Computed values

BaZn2Sn2 (I4/mmm) | r2SCAN meta-GGA | ε2 at 0.5 eV excluding the intraband (Drude) term 56 | ε2 at 0.75 eV excluding the intraband (Drude) term 30 | ε2 at 1 eV excluding the intraband (Drude) term 18 | ε2 at 1.25 eV excluding the intraband (Drude) term 23 | ε2 at 1.5 eV excluding the intraband (Drude) term 21 | ε2 at 2 eV excluding the intraband (Drude) term 20
LaRuZn4 (No. 65) | r2SCAN meta-GGA | ε2 at 3 eV excluding the intraband (Drude) term 15 | ε2 at 5 eV excluding the intraband (Drude) term 7.7